| Formula | Symmetry | Case | Functional | Remark | Result |
|---|---|---|---|---|---|
| Fm-3m HfB12(100) on 4H SiC(11-20) | - | - | r2SCAN+rVV10 | - | shortest interatomic distance across the interface 1.59 Å; interface dipole potential -0.434 eV |
| MgO (100) [Fm-3m] on a ZnCr2O4 (100) [Fd-3m] substrate | - | - | r2SCAN+rVV10 | - | shortest interatomic distance across the interface 1.97 Å; interface dipole potential -1.27 eV |
| BaTiO3 (100) [P4mm] on a MgSe2 (100) [Pa-3] substrate | - | - | r2SCAN+rVV10 | - | separation work 0.658 J/m2; shortest interatomic distance across the interface 1.99 Å; interface dipole potential -0.694 eV |
| HoMg (110) [Pm-3m] on a CoSi2 (110) [Fm-3m] substrate | - | - | r2SCAN+rVV10 | - | separation work 3.88 J/m2; shortest interatomic distance across the interface 2.66 Å; contact potential difference Φ(film) − Φ(substrate) -1.24 eV |
| trirutile Al2TeO6 | - | partner: Ag(001) | r²SCAN | - | work of adhesion at the interface with Ag(001) calculated with the r2SCAN functional 1.34 J/m2; adhesion-to-cohesion ratio for contact with silver (001) at the r²SCAN level 0.67; specific interfacial energy in contact with silver (001) using the r2SCAN functional 1.38 J/m2 |
| WTe3O12 | R-3 | - | r²SCAN | - | ε_elec from r2SCAN 4.96 |
| Ru (10-10) [P63/mmc] on a BaF2 (111) [Fm-3m] substrate, lattice match 2 | - | - | r2SCAN+rVV10 | this method failed a lab check: work of separation | separation work 0.743 J/m2 |
| 1L-Sb2Te3/VN (100) | - | - | r2SCAN+rVV10 | - | unrelaxed separation energy per unit area 0.522 J/m2; interlayer spacing at the contact 3.07 Å; WF of the contact 3.79 eV; shift of the vacuum level caused by the 2D overlayer 0.404 eV |
| La2NBr | R-3m | - | r2SCAN+rVV10 | - | elastic shear modulus 38 GPa; tensile modulus 97 GPa |
| TiTa2GeCN | P63mc | - | r²SCAN | - | volume per atom 12.6 Å³ per atom |
| RbSmO2 (10-14) [R-3m]/YNiSb (110) [F-43m] interface | - | - | r2SCAN+rVV10 with HSE06 band edges | 4f levels left out | valence band offset of the film with respect to the substrate -3.63 eV; conduction band offset of the film with respect to the substrate 0.850 eV |
| Ti3P (131) | Cmcm | - | PBEsol | - | surface energy per unit area 2.25 J/m2 |
| IrO2 (100) [P42/mnm] on a Mo3B2 (110) [P4/mbm] substrate, lattice match 3 | - | - | r2SCAN+rVV10 | - | separation work 5.09 J/m2; shortest interatomic distance across the interface 1.93 Å; contact potential difference Φ(film) − Φ(substrate) 1.27 eV |
| AlP0.375As0.625–ZnSe heterointerface, pseudomorphic on Ge(110) | - | - | HSE06+SOC | - | valence band offset of the first layer with respect to the second layer 0.376 eV; calculated band gap of the first layer 1.99 eV; calculated band gap of the second layer 2.32 eV |
| PdCoO2 (0001) [R-3m] on a MoB (001) [I41/amd] substrate, lattice match 2 | - | - | r2SCAN+rVV10 | - | separation work 5.22 J/m2; shortest interatomic distance across the interface 2.01 Å; contact potential difference Φ(film) − Φ(substrate) 0.0635 eV |
| ZrC (100) [Fm-3m] on a BaSe (100) [Fm-3m] substrate, lattice match 2 | - | - | r2SCAN+rVV10 | - | shortest interatomic distance across the interface 2.98 Å; interface dipole potential 0.640 eV |